Calculated properties

Formula & Theory & Remark & Rate per path of exchange with a surface atom (25 °C) [s⁻¹] & Rate per path of exchange with a surface atom (100 °C) [s⁻¹] & Rate per path of exchange with a surface atom (250 °C) [s⁻¹] & Rate per path of exchange with a surface atom (400 °C) [s⁻¹] \\
\hline
lone Cu adatom on an Ge-doped Cu(100) surface (1/4 of top-layer sites substituted) & transition-state theory on r2SCAN+rVV10 & not checked against measurements; the added element's arrangement is assumed; the prefactor is assumed, and may be tenfold off & 7.2e+06 & 1e+08 & 2.1e+09 & 1.2e+10 \\
lone Ru adatom on an Ag-doped Ru(0001) surface (1/4 of top-layer sites substituted) & transition-state theory on RPBE with PBEsol's prefactor & not checked against measurements; the added element's arrangement is assumed; the prefactor is assumed, and may be tenfold off & 5e-17 & 3.4e-11 & 0.00015 & 0.73 \\
single adatom of W on the Mo(110) substrate capped with one pseudomorphic Pd layer & transition-state theory on PBEsol with r2SCAN+rVV10's prefactor & not checked against measurements; the adatom is metastable, as it's lower once it enters or rearranges the surface; the added element's arrangement is assumed; the prefactor is assumed, and may be tenfold off & 2.2e+09 & 1.1e+10 & 6.7e+10 & 1.8e+11 \\
single molybdenum adatom on Ta(110) whose surface layer is a quarter Au & transition-state theory on RPBE with r2SCAN+rVV10's prefactor & not checked against measurements; the added element's arrangement is assumed; the prefactor is assumed, and may be tenfold off & 0.86 & 330 & 290000 & 1.3e+07 \\
single molybdenum adatom on W(110) whose surface layer is a quarter Pb & transition-state theory on RPBE with r2SCAN+rVV10's prefactor & not checked against measurements; the adatom is metastable, as it's lower once it enters or rearranges the surface; the added element's arrangement is assumed; the prefactor is assumed, and may be tenfold off & 6.3e-13 & 7e-08 & 0.040 & 61 \\
lone Ir adatom on an Zn-doped Ir(111) surface (1/4 of top-layer sites substituted) & transition-state theory on PBEsol with r2SCAN+rVV10's prefactor & not checked against measurements; the added element's arrangement is assumed; the prefactor is assumed, and may be tenfold off & 6.5e-09 & 8.7e-05 & 4.4 & 1800 \\